Crystal  Symmetry  System  Theory  Remark  Result
orthorhombic Be2Cd2SeTe3  No. 38  -  GLLB-SC  -  CBM effective mass 0.17 mₑ
monoclinic BaY2O3  No. 12  -  DFT-HSE06  -  calculated bandgap energy 0.0 eV
orthorhombic Pb3Se2Te  No. 44  at the lattice parameters of Hg3Se2Te  DFT-PBEsol  without LO-TO splitting  highest-frequency Γ mode without LO–TO splitting 165 cm-1
tetragonal Ca6AgAuAl4  No. 139  -  PET-OMat-S (machine-learned potential)  -  wavenumber of the lowest-lying optical phonon at the Brillouin zone centre (negative if imaginary) -40.95 cm-1
ZrPt2Ag  I4/mmm  -  DFT-r2SCAN  -  DOS within ~0.2 eV of E_F 0.356 states/eV per atom; Fermi-surface average of v_F 5.841 10⁵ m/s; direction-averaged Drude plasma frequency 4.709 eV; ω_p (basal plane) 4.262 eV; Drude plasma frequency for light polarized along c 5.496 eV; ⟨ρλ⟩ (orientational average) 14.91 10⁻¹⁶ Ω m²
trigonal Os3As2  No. 164  shear strain of +1.5% between the [0001] and [11-20] directions  DFT-r2SCAN  -  DOS within ~0.2 eV of E_F 0.663 states/eV per atom; strain energy E_s 1.064 meV per atom; τ 1.439 GPa
hexagonal CeNiAs  No. 194  -  DFT-PBEsol  -  volume per atom 19 A^3/atom
hexagonal HfPt2Ga  No. 194  ε_biax = +1.5% in the (11-20) plane  DFT (LDA)  -  DOS within ~0.2 eV of E_F 0.441 states/eV per atom
monoclinic Ca5Te3SSe  No. 8  -  DFT-r2SCAN  -  wavenumber of the lowest-lying optical phonon at the Brillouin zone centre (negative if imaginary) 65.53 cm-1
ZnGa2SnN4  I-42m  -  DFT-PBEsol  without LO-TO splitting  highest-frequency Γ mode without LO–TO splitting 653 cm-1
tetragonal Rb2TeO2F4  No. 87  uniaxial strain ε = -2.4% along [001]  r2SCAN+D3(BJ)  -  volume per atom 18 A^3/atom
Al8P7As  F-43m  -  PET-MAD-S 1.6+D3(BJ) (machine-learned potential)  without LO-TO splitting  highest-frequency Γ mode without LO–TO splitting 436 cm-1
tetragonal V3Mo2Ru  No. 123  -  DFT (LDA)  doubtful: it includes the strain energy of another functional's geometry  formation enthalpy -0.2 eV per atom
trigonal Al4N3P  No. 156  -  PET-OMat-S (machine-learned potential)  -  elastic stiffness coefficient c44 75.07 GPa; Poisson's ratio (Voigt–Reuss–Hill average) 0.264; calculated Vickers hardness (empirical relation) 12.04 GPa; polycrystalline longitudinal sound velocity 9.141 km s⁻¹; v_t (polycrystal) 5.177 km s⁻¹; elastic Debye temperature θ_D 736.0 K
trigonal ZrP2O6F2  No. 164  +3% (0001) biaxial strain, out-of-plane dimension fixed  r2SCAN+D3(BJ)  without LO-TO splitting  highest-frequency Γ mode without LO–TO splitting 1114 cm-1
Zn4Se3Te  R3m  -  Stillinger-Weber (force field)  -  Hill shear modulus 31.90 GPa; VRH Young's modulus 83.91 GPa; elastic stiffness coefficient c11 140.7 GPa; elastic stiffness coefficient c12 63.38 GPa; elastic stiffness coefficient c13 45.59 GPa; elastic stiffness coefficient c33 104.3 GPa